LC-ωPBE-D3(BJ)/SMD//B3LYP-D4 run on the aqueous cleavage of the Si-O bond of Si(OSiH3)3-OH (a cluster model of SiO2) by HF2⁻ with NH4⁺, 3 further explicit waters, etchant at 1 mol/L, its parts already together, associative path (remark: this method missed its lab check) finished: Gibbs free energy of the reactant complex relative to the separated reactants at 25 °C = 27.7 kJ/mol, free energy of the Si–F bond-forming transition state TS1 relative to the isolated reactants at 25 °C = 52.7 kJ/mol, Gibbs free energy of the first intermediate (adduct) relative to the separated reactants at 25 °C = 42.2 kJ/mol, relative Gibbs energy of TS2 (hydrogen transfer, 25 °C, separated reactants as zero) = 48.3 kJ/mol, relative free energy at 25 °C of the adduct formed as the second intermediate, with the sum of the isolated reactants set to zero = 37.7 kJ/mol, G_rel of the 3rd TS (Si-O bond-breaking step, T = 25 °C, zero at isolated reactants) = 56.2 kJ/mol
ωB97M-V/SMD//B3LYP-D4 run on Si–O bond scission in aqueous Si(OH)2F-OSiH3, a molecular model of SiO2, by H2O with the aid of NH3, extra explicit waters: 3, etchant: 1 M, mechanism: associative (remark: this method missed its lab check) finished: Gibbs free energy of the reactant complex relative to the separated reactants at 25 °C = 11.0 kJ/mol, Gibbs free energy of the first transition state (Si-O bond formation and H transfer) relative to the separated reactants at 25 °C = 38.9 kJ/mol, Gibbs free energy change for forming the intermediate adduct from the separated reactants at 25 °C = 6.4 kJ/mol, G_rel(TS2) at 25 °C (Si–O bond rupture, isolated reactants = 0) = 45.1 kJ/mol, Gibbs free energy of the product complex relative to the separated reactants at 25 °C = 18.8 kJ/mol